DFT-HSE06 run on tetragonal CuIn2AsS2 (I-4m2) finished: p-type Fermi surface complexity factor calculated with the HSE06 hybrid functional = 1.7, minimum effective mass of holes over all directions at the HSE06 level = 0.81 m₀, HSE06 hole effective mass along the heaviest direction = 0.92 m₀, min[E_VB1(k) − E_VB2(k)] for the top two valence bands near the VBM (HSE06) = 0.04 eV, assured p-type complexity factor at the HSE06 level = 1.7, assured hole density-of-states effective mass (HSE06) = 1.23 m₀
DFT-HSE06 run on BaAg2Te2 (Pnma) finished: p-type Fermi surface complexity factor calculated with the HSE06 hybrid functional = 1.1, minimum effective mass of holes over all directions at the HSE06 level = 0.22 m₀, HSE06 hole effective mass along the heaviest direction = 0.89 m₀, min[E_VB1(k) − E_VB2(k)] for the top two valence bands near the VBM (HSE06) = 0.15 eV, assured p-type complexity factor at the HSE06 level = 1.1, assured hole density-of-states effective mass (HSE06) = 0.46 m₀
DFT-HSE06 run on triclinic Cu4In3AlSe8 (P1) finished: p-type Fermi surface complexity factor calculated with the HSE06 hybrid functional = 1.4, minimum effective mass of holes over all directions at the HSE06 level = 0.70 m₀, HSE06 hole effective mass along the heaviest direction = 0.84 m₀, min[E_VB1(k) − E_VB2(k)] for the top two valence bands near the VBM (HSE06) = 0.01 eV, assured p-type complexity factor at the HSE06 level = 1.4, assured hole density-of-states effective mass (HSE06) = 0.98 m₀
DFT-HSE06 run on CuCd2GaSe4 (I-42m) finished: p-type Fermi surface complexity factor calculated with the HSE06 hybrid functional = 1.5, minimum effective mass of holes over all directions at the HSE06 level = 0.87 m₀, HSE06 hole effective mass along the heaviest direction = 0.98 m₀, min[E_VB1(k) − E_VB2(k)] for the top two valence bands near the VBM (HSE06) = 0.01 eV, assured p-type complexity factor at the HSE06 level = 1.5, assured hole density-of-states effective mass (HSE06) = 1.23 m₀
DFT-HSE06 run on monoclinic Zn2Ge2AsP3 (C2) finished: p-type Fermi surface complexity factor calculated with the HSE06 hybrid functional = 1.0, minimum effective mass of holes over all directions at the HSE06 level = 0.35 m₀, HSE06 hole effective mass along the heaviest direction = 0.46 m₀, min[E_VB1(k) − E_VB2(k)] for the top two valence bands near the VBM (HSE06) = 0.06 eV, assured p-type complexity factor at the HSE06 level = 1.0, assured hole density-of-states effective mass (HSE06) = 0.41 m₀
DFT-HSE06 run on SrCu2GeSe4 (Ama2) finished: p-type Fermi surface complexity factor calculated with the HSE06 hybrid functional = 2.3, minimum effective mass of holes over all directions at the HSE06 level = 0.39 m₀, HSE06 hole effective mass along the heaviest direction = 3.05 m₀, min[E_VB1(k) − E_VB2(k)] for the top two valence bands near the VBM (HSE06) = 0.11 eV, assured p-type complexity factor at the HSE06 level = 0.5, assured hole density-of-states effective mass (HSE06) = 0.89 m₀
DFT-HSE06 run on BaCdPF (P4/nmm) finished: p-type Fermi surface complexity factor calculated with the HSE06 hybrid functional = 3.1, minimum effective mass of holes over all directions at the HSE06 level = 0.50 m₀, min[E_VB1(k) − E_VB2(k)] for the top two valence bands near the VBM (HSE06) = 0.05 eV, assured p-type complexity factor at the HSE06 level = 3.1, assured hole density-of-states effective mass (HSE06) = 1.61 m₀
DFT-HSE06 run on Ag2CdSnTe3S (Cm) finished: p-type Fermi surface complexity factor calculated with the HSE06 hybrid functional = 1.1, minimum effective mass of holes over all directions at the HSE06 level = 0.17 m₀, HSE06 hole effective mass along the heaviest direction = 2.07 m₀, min[E_VB1(k) − E_VB2(k)] for the top two valence bands near the VBM (HSE06) = 0.11 eV, assured p-type complexity factor at the HSE06 level = 1.1, assured hole density-of-states effective mass (HSE06) = 0.41 m₀